DFT results

Measurements on Rb2TiCl6 (Fm-3m) find a formation enthalpy of -1767 kJ/mol. r2SCAN+SOC predicts that K2PtCl6-type Rb₂TiCl₆ has a formation energy per atom of -2.12 eV/atom.

DFT (PBEsol) predicts that tetragonal Ga₂AlBP₄ (P4̄2m, no. 111) has a V/N of 17.8 Å3/atom.